Calculated properties

The (110) surface of CeS [Fm-3m] (7.9 Å film) was studied in PBEsol, where its average nearest-neighbour interatomic distance equals 2.750 Å, its film thickness (nucleus to nucleus) equals 6.067 Å and its minimum distance between any two atoms equals 2.696 Å.

A (010)-oriented surface of ordered Al₀.₅Ga₀.₅As [Cm] (17.9 Å thick film) was studied in LDA, where its average nearest-neighbour interatomic distance equals 2.424 Å, its film thickness (nucleus to nucleus) equals 16.31 Å and its minimum distance between any two atoms equals 2.387 Å.

A (0001)-oriented surface of Ti [P6/mmm] (10.3 Å thick film) was studied in PBEsol, where its average nearest-neighbour interatomic distance equals 2.670 Å, its film thickness (nucleus to nucleus) equals 8.082 Å and its minimum distance between any two atoms equals 2.602 Å.

Within PBE, a (112̄0)-oriented surface of LuF₃ [P3̄m1] (7.7 Å thick film) is found to have an average nearest-neighbour interatomic distance of 2.129 Å, a film thickness (nucleus to nucleus) of 6.075 Å and a minimum distance between any two atoms of 2.096 Å.